First-principles data

r2SCAN+rVV10 predicts that a (001) slab of monoclinic Cr1 P1 S1 Se3 (C2/m) (2 Se termination above Se, from the bulk band edges) has an ionization potential (IP) of 5.65 eV. r2SCAN predicts that a random solid solution of Rh0.254Co0.746 (Fm-3m) has a formation energy per atom of 0.03 eV/atom.